Simulation summary

PBEsol run on MgCdZnS₃ [P6₃mc, no. 186] finished: C13 = 45.11 GPa, C33 = 111.3 GPa, C44 = 17.35 GPa, Poisson's ratio (Hill) = 0.354, aggregate compressional wave velocity VP = 4.967 km/s, transverse sound velocity vt of the polycrystalline aggregate = 2.361 km/s